DFT results

Compound & Space group & Case & Functional & Result \\
\hline
Cs$_2$Y$_2$NpS$_6$ & #12 & - & r2SCAN+rVV10 & maximum sphere-projected spin moment 2.94 Bohr magnetons \\
LuNiAl$_2$ & #63 & - & r²SCAN & C$_{44}$ 79.4 GPa; C$_{55}$ 116 GPa; C$_{66}$ 66.8 GPa \\
Ca2Si9B36C & Cm & - & r²SCAN & Drude plasma frequency 1.52 eV; root-mean-square Fermi velocity 1.84 ×10⁵ m/s; bulk resistivity × electron mean free path 42.6 ×10⁻¹⁶ Ω m²; lowest free-carrier plasma energy 1.23 eV; highest plasma frequency ω$_p$ in any direction 1.76 eV; resistivity scaling figure of merit ρλ for the best axis 33.5 ×10⁻¹⁶ Ω m² \\
KTl$_3$U$_2$S$_6$ & #12 & - & r2SCAN+rVV10 & electron effective mass 30.00 m₀ \\
Sr$_2$BiNiO$_6$ & #87 & - & r2SCAN+U & conduction-band density-of-states effective mass 2.0 m₀; effective density of states for electrons at T = 300 K 6.9e+19 cm^-3; CB1–CB2 separation within the CBM spin channel 2.88 eV; spin splitting between the conduction band edges 0.66 eV; effective hole mass 0.81 m₀; density of states effective mass of holes 0.69 m₀ \\
ZnNi$_3$O$_7$ & #148 & - & r2SCAN+U & electron effective mass 1.90 m₀ \\
Ta$_5$Mo$_3$ & #123 & - & r²SCAN & distance between the nearest tantalum and molybdenum atoms 2.76 angstrom \\
YScMgAl & #216 & - & r²SCAN & distance between the nearest scandium and aluminum atoms 3.10 angstrom; distance between the nearest scandium and magnesium atoms 3.10 angstrom; distance between the nearest yttrium and magnesium atoms 3.10 angstrom \\
LiAg5Cl8 & I-4 & - & r²SCAN & mean Bader basin volume V$_{Bader}$ of Li 3.9 Å3; mean Bader basin volume V$_{Bader}$ of Ag 18.2 Å3; mean Bader basin volume V$_{Bader}$ of Cl 26.8 Å3 \\
C12H12BrPS & P-1 & - & r2SCAN+rVV10 & mean Bader basin volume V$_{Bader}$ of C 11.4 Å3; mean Bader basin volume V$_{Bader}$ of H 6.6 Å3; mean Bader basin volume V$_{Bader}$ of P 7.0 Å3; mean Bader basin volume V$_{Bader}$ of S 36.5 Å3; mean Bader basin volume V$_{Bader}$ of Br 35.7 Å3 \\
BaNiSi & #198 & - & r²SCAN & real part of the relative permittivity at 633 nm 6.4; imaginary permittivity ε″ at 633 nm 24 \\
SmRhSn & P-62m & 119Sn Mössbauer spectrum & r²SCAN & Sn isomer shift relative to CaSnO$_3$ or SnO$_2$ 1.74 mm/s; electric quadrupole splitting at the tin nucleus 0.47 mm/s; EFG tensor eigenvalue V$_{zz}$ for Sn -5.44 ×10²¹ V/m²; electric field gradient asymmetry η at the tin nucleus 0.47 \\